Simulation summary

| Compound | Symmetry | Theory | Volume [Å³/atom] |
|---|---|---|---|
| orthorhombic Sn2Ge5C | Cmm2 | GFN1-xTB (tight binding) | 22 |
| monoclinic Mg3NCl2I | Pm | r2SCAN+rVV10 | 23 |